- C11b molybdenum disilicide: PBEsol ρ_calc 6.336 g cm⁻³, nearest-neighbor distance averaged over all atoms 2.588 Å, a 3.192 Å, c 7.825 Å, Mo-site bond length averaged over the 10 nearest neighbours 2.605 Å [measured: density 6.24 g/cm³ (tetragonal, theoretical density), a = 3.206, c = 7.845 Å (C11b)]
- rock-salt TiN (Fm-3m): r2SCAN DOS near E_F (about ±0.2 eV) 0.407 states/eV per atom, ⟨v_F⟩ 7.312 10⁵ m/s
- MgCdZn2O4 (Amm2): PBEsol a 3.319 Å, b-axis length 7.854 Å, c 8.264 Å, ρ_calc 5.110 g cm⁻³, nearest-neighbor distance averaged over all atoms 1.989 Å, shortest center-to-vertex distance in the Mg coordination polyhedron 1.978 Å
- monoclinic AuCu3Ge4 (P2/m): PBEsol DOS near E_F (about ±0.2 eV) 0.342 states/eV per atom